{"compound": "Fe5Al3", "space_group": "Immm", "method": "GGA-PBEsol", "net magnetization [μ_B/atom]": 0.1}